Calculated properties

Task: estimate the LAK on r2SCAN geometries result for an O atom (bonded to 1 Ga and 2 Zn at 1.84 to 1.98 Å) in amorphous-phase InGaZnO4 (defect-free, quenched sample 4) (remark: such values missed their lab check; a learned potential made the glass).
Answer: ¹⁷O quadrupolar coupling constant C_Q 3.93 MHz

Q: What does CCSD(T)//ωB97X-D3(BJ) give for the AlBrI + I⁺ + 2e⁻ channel in the electron ionization of gas-phase AlBrI2 (remark: not checked against measurements)?
A: The 0 K thermochemical limit for the reaction is 13.60 eV.

Task: estimate the r2SCAN+rVV10 result for the band of the Si-O stretch of OH bonded to Si (mixed with the bend of OH bonded to Si; one mode per cell) at the reacting site after the step Hf-O-H* + SiH3(NiPr2) → Hf-O-SiH3* + HNiPr2 (earlier: HfCl4 binds at O-H and loses Cl as HCl, then H2O replaces the grafted group's Cl with OH, releasing HCl (three times)) on α-cristobalite SiO2(101) surface with 4.9 single silanol groups per nm² (1.6 nm² cell) (remark: the product may have lower forms).
Answer: average length of the stretching bonds 1.615 Å, bond-parallel Cartesian force constant k_∥ between the two bonded atoms 27.9 eV/Å² and relative weight of the specified vibration in the band 45 %

Task: estimate the ωB97M-V//r2SCAN+rVV10 result for the reaction [CHO2]* + Ru(EtCp)2 → EtCp* + [CHO2]Ru(EtCp) (Ru(EtCp)2 = bis(ethylcyclopentadienyl)ruthenium) at a full inhibitor layer of HCOOH (bound by HCOOH + NH2* → CHO2* + NH3; 4.3 per nm²), less one molecule per cell, on amorphous Si3N4, surface groups: 4.3 NH2/nm² + 4.3 NH/nm² (1.16 nm² cell) (remark: not checked against measurements; its edge-sharing tetrahedra may be unusually reactive; one patch of a glass that a learned potential made; the slab has a lower form).
Answer: reaction energy from the separated reactants to the adsorbed products 2.27 eV and E(separated products) − E(separated reactants) 2.83 eV

Task: estimate the rev-vdW-DF2 result for an ordered monolayer of the alkyne C10H18 (R-C≡CH → RCC* + ½ H2, R = octyl) on bare Co(0001) surface (4.76 molecules per nm², 1 per cell) (remark: this kind of calculation missed its lab check; such tilts were far too large).
Answer: chain tilt angle from the surface normal 37 deg

Q: What does HSE06 on r2SCAN+rVV10 geometries give for the PtSe2/Ga2Se3 heterobilayer with polar α-In2Se3-type Ga2Se3 (1×1 on 1×1 cells, the polar layer strained to fit, the polar layer's dipole towards PtSe2, which lies on its fourfold side) (remark: not checked against measurements)?
A: The valence band maximum at 0.28 of the way from Γ to M relative to the upper vacuum level is -5.205 eV, the projected weight of the highest-energy valence band state on layer 1 from the bottom is 100 %, the projected weight of the highest-energy valence band state on layer 2 from the bottom is 0.00 %, the conduction-band minimum E_CBM at fractional position 0.44 along Γ→M, with the vacuum level above set to zero is -4.145 eV, the proportion of the conduction-band-edge state localised in layer 1 from the bottom is 3 % and the proportion of the conduction-band-edge state localised in layer 2 from the bottom is 97 %.

Task: estimate the r2SCAN on r2SCAN+rVV10 geometries result for a surface Hf atom (bonded to 6 O, and to O of the adsorbate; 1.6 Å below the adsorbate-free surface's top heavy atom; one of 3 alike) beside intact adsorbed Mo(CO)6 on HfO2(-111) (monoclinic, hydroxylated, 2.3 terminal OH nm⁻² + 2.3 bridging OH nm⁻²) (coverage 0.76 per nm²) (remark: a bond of the surface opens).
Answer: ground-state q_Bader(Hf) 2.66 e, Bader charge on core-ionised Hf, counting the hole's positive charge 2.78 e and spread of initial-state Hf 4f7/2 binding-energy shifts over like sites (maximum minus minimum) 0.15 eV

Q: What does r2SCAN+rVV10 give for the reaction Ru(cymene)(chd) → Ru(cymene)* + chd* (Ru(cymene)(chd) = (1,3-cyclohexadiene)(p-cymene)ruthenium) at a full inhibitor layer of acetylacetone (enol) (bound by Hacac → C5H7O2* + ½ H2; 2.5 per nm²) on clean Ru(0001) surface (1.57 nm² cell) (remark: not checked against measurements; from a constrained structure, not a true saddle; its electronic state is in doubt; the inhibitors move aside, over an unknown barrier)?
A: The E_TS relative to the separated reactants is 2.79 eV, the activation barrier relative to the adsorbed state is 3.84 eV and the inhibitor-induced shift in transition-state energy (inhibited minus uninhibited surface, each at its best site) is 5.59 eV.